r2SCAN+rVV10 run on In3AlAs4 in P-43m, Sb on As's site, an ordered alloy finished: Bader charge of the Sb atom in charge state 0 = -0.88 e
DFT (PBEsol) run on 4H-SiC(0001) surface with each topmost Si atom terminated by one OH group, band of the O-H stretch of hydrogen-bonded OH bonded to Si (12 modes per cell), lateral cell size 1.0 nm² (remark: an idealized termination) finished: mean harmonic wavenumber weighted by IR intensity = 3459 cm^-1
optB86b-vdW run on antiparallel bilayer of CdI2-type PbCl2 on InSe in AbbA AcB stacking, sites labeled bottom to top, uppercase for anions and lowercase for cations, strained to the same lattice parameter (remark: not checked against measurements) finished: change in electrostatic potential from the bottom vacuum to the top vacuum = 34.0 mV
LAK on r2SCAN geometries run on amorphous ternary oxide containing indium and zinc in a mole ratio of 1 to 3, Zn atom (with a share of the trapped electrons; neighbours O at 1.99, 2.04 and 2.05 Å; nearest metal Zn at 2.37 Å; 2.03 Å from the defect) at interstitial H (charge -1; as a hydroxyl; nearest metals Zn at 2.0 Å, Zn at 2.2 Å, Zn at 2.6 Å, In at 2.6 Å and Zn at 2.7 Å) (remark: such values missed their lab check; a learned potential made the glass; it may ionize in a larger cell; metals trap two of the electrons, and in HSE06 such forms are almost never as stable as charge +1) finished: ⁶⁷Zn quadrupolar coupling constant C_Q = 18.2 MHz, EFG asymmetry parameter η = 0.38
PBEsol on r2SCAN+rVV10 geometries run on Hf-doped anatase TiO2 (1 Hf replacing Ti per 8 f.u.), P-42m, cell relaxed at zero pressure, axes as in ideal anatase with a ≤ b (remark: this method missed its lab check) finished: optical dielectric constant along the a axis = 6.50, ε∞ along b = 6.50, ε∞ (E ∥ c) = 5.91
r2SCAN meta-GGA run on wurtzite AlN, H-N pair (H(i)–N(i)), q = 0 finished: N Bader charge averaged over 2 atoms located 3.2 Å from the center of the defect = -2.39 e, Bader charge on a single N atom at 3.8 Å from the defect centre = -2.40 e, Bader charge on a single N atom at 4.3 Å from the defect centre = -2.39 e, Bader charge on a single N atom at 4.4 Å from the defect centre = -2.41 e
r2SCAN on r2SCAN+rVV10 geometries run on PSG with a cation fraction P/(P + Si) of 1/9 (model Si32P4O74), reaction P-O + NH3 → P-NH2 + H-O of one molecule with one P-O bond, for cleavage of one 1.59 Å bond selected for a low transition-state energy, where the attacked P has 4 O neighbors and the departing O has 2 P neighbors, with an P–O–P angle of 132° (remark: not checked against measurements; the glass is a bond-switching model) finished: pre-reactive complex energy relative to the separated reactants (free molecule and empty glass) = -0.12 eV
PBE0-D3(BJ)/SMD//B3LYP-D4 run on transformation of H3PO4 plus Si(OH)3(OHfF3) into P(O)(OH)2(OHfF3) plus Si(OH)4 under aqueous conditions, 1 M in pure H2O, no dissociation, no explicit solvent waters (remark: checked against only a few measurements) finished: free-energy change ΔG from reactants to products at 25 °C = -3.8 kJ mol⁻¹
transition-state theory on optB88-vdW//r2SCAN+rVV10 run on amorphous HfO2 with 6.7 OH per nm², reaction FC6H4NH2 → FC6H4NH2* (which only swaps a proton with the surface), 1.19 nm² cell, gas at 10 Pa (remark: r2SCAN+rVV10 missed its lab check on sticking probabilities; a lower path may exist; one patch of a glass that a learned potential made; the saddle may be that of another motion; the step only swaps a proton, and leaves the molecule whole) finished: Arrhenius activation energy Ea with the adsorbed state as initial state, T = 250 °C = 1.15 eV, lg(k/s⁻¹) for the reaction starting from the adsorbed state, 250 °C = 2.0, log10 of forward reaction events per site per second at 250 °C, disregarding the reverse reaction = 0.6
ωB97M-V//r2SCAN+rVV10 with a CCSD(T) cluster correction run on Si(100)-(2×1), with one F on each dimer atom, etch step (*Si)SiF3 → *SiF + SiF2(g) (SiF2 leaving; once the site has reacted with 2 F2), 1.18 nm² cell (remark: r2SCAN+rVV10 missed its lab check on desorption) finished: energy of reaction with the products at infinite separation = 2.35 eV, desorption energy (E_des) of the gas-phase product = 0.18 eV
ωB97M-V/SMD//B3LYP-D4 with 12 explicit outer waters run on the aqueous equilibrium [Fe(H2O)6]³⁺ + C7H5N2⁻ ⇌ [Fe(C7H6N2)(OH)(H2O)4]²⁺ + H2O, ligand, in any protonation state: benzimidazole (remark: this method missed its lab check; the method's mean absolute error on like measurements is 1.8 log units) finished: log K for binding at 25 °C = 14.2, standard Gibbs free energy of reaction at 25 °C = -81.3 kJ mol⁻¹
LC-ωPBE-D3(BJ)/SMD//B3LYP-D4 run on Ge-H bond cleavage in GeH(SiH3)2-H (SiGe cluster model) by aqueous HF2⁻, direct mechanism with no adduct intermediate, 3 additional explicit waters, etchant concentration 1 mol/L (remark: this method missed its lab check; the change with temperature is unreliable; ωB97M-V's barriers for Ge and SiGe are far above those from measured etch rates) finished: log10 of the pseudo-first-order Eyring rate constant per bond in s⁻¹ at 80 °C and 1 mol/L etchant = -9.6
r2SCAN+rVV10 with spin–orbit coupling run on W_Hf in free-standing monolayer 1T-HfS2 (remark: such values missed their lab check) finished: acceptor ionization energy (-/0) = 1.07 eV, Ec − ε(-/0) = 0.50 eV, position of the 0/-1 defect transition level relative to E_vac = -5.58 eV
r2SCAN meta-GGA run on InGaZnO4 (R3m) with W on 6.25% of the In sites (7.7×10²⁰ cm⁻³), crystal with Ga and Zn in separate layers, periodic array of neutral dopants, at the undoped r2SCAN lattice, site symmetry 3m, no spin-orbit coupling (remark: not checked against measurements; dopant states pin the Fermi level, so the carrier count is an estimate) finished: mean energy of the second-lowest majority-spin W d level in the conduction band (above the valence band edge) = 2.46 eV, bottom of the second-lowest majority-spin W d level in the conduction band (above the valence band edge) = 2.43 eV, top of the second-lowest majority-spin W d level in the conduction band (above the valence band edge) = 2.48 eV, filling of the second-lowest majority-spin W d level in the conduction band = 71 %, share on W of the second-lowest majority-spin W d level in the conduction band = 73 %
binary-encounter-Bethe (BEB) theory on Hartree-Fock orbitals with an ωB97M-V threshold run on gaseous SeCl(OEt), name: chloro(ethoxo)selenium (remark: not checked against measurements) finished: electron-impact total ionization cross section (TICS) at 70 eV = 13.4 Å², electron-impact total ionization cross section (TICS) at 100 eV = 13.0 Å², electron-impact total ionization cross section (TICS) at 200 eV = 10.3 Å², electron-impact total ionization cross section (TICS) at 500 eV = 6.04 Å², electron-impact total ionization cross section (TICS) at 1000 eV = 3.65 Å²
ωB97M-V//ωB97X-D3(BJ) run on the gas-phase ion-pair formation e⁻ + SiH2I → SiH2⁺ + I⁻ + e⁻ (remark: not checked against measurements) finished: thermochemical threshold Eth(0 K) = 8.22 eV